Simulation summary

Y5S7 (space group C2/m), r2SCAN structure, axes b < c < a by GGA-PBEsol → mean Fermi velocity 5.82 ×10⁵ m/s
Lu3Ru (space group Pnma), r2SCAN structure, axes c < a < b by r2SCAN + spin-orbit coupling → mean Fermi velocity 2.59 ×10⁵ m/s
tetragonal Hf$_3$Sb (space group I$\bar{4}$), r2SCAN-optimized geometry by r2SCAN + spin-orbit coupling → mean Fermi velocity 1.90 ×10⁵ m/s
hexagonal InNbS$_2$ (space group P$\bar{6}$m2), r2SCAN-optimized geometry by GGA-PBEsol → mean Fermi velocity 5.05 ×10⁵ m/s
trigonal ditantalum nitride (space group P$\bar{3}$1m), r2SCAN-optimized geometry by GGA-PBEsol → mean Fermi velocity 5.21 ×10⁵ m/s
tetragonal lanthanum dicarbide (space group I4/mmm), r2SCAN-optimized geometry by HSE → mean Fermi velocity 10.1 ×10⁵ m/s
cubic Pd$_3$TlH (space group Pm$\bar{3}$m), r2SCAN-optimized geometry by GGA-PBEsol → mean Fermi velocity 6.72 ×10⁵ m/s
orthorhombic LuGe$_2$ (space group Cmcm), r2SCAN-relaxed structure, c < a < b by r2SCAN + spin-orbit coupling → mean Fermi velocity 8.72 ×10⁵ m/s